* CsAu2Cl2I (space group P21/m): MACE-MPA-0 (machine-learned potential) volume per atom 33.4 A^3/atom
* ZrNi2In3 (space group P6/mmm): DFT-LDA volume per atom 17.4 A^3/atom
* LuNiAs (space group P6_3/mmc, #194): HSE06 hybrid DFT formation energy from the elements -1.16 eV/atom
* MgCu2VTe4 (space group I-42m, #121), same cell size and shape as MgCu2SnTe4: r2SCAN+rVV10 electronic DOS in a window of about ±0.2 eV centered on the Fermi energy 0.555 states/eV per atom, degree of spin polarisation around EF 67.13 %, max. atomic spin moment ms 1.871 μ_B